{"compound": "TaNb2", "space_group": "Fmmm", "system": "(001)-oriented surface, film thickness 14.0 Å", "method": "PBE", "N(E) within ~0.2 eV of EF [states/eV per atom]": 1.349}
{"compound": "TiNbRu2", "space_group": "Fm-3m", "method": "PBE", "remark": "doubtful", "N(E) within ~0.2 eV of EF [states/eV per atom]": 0.870}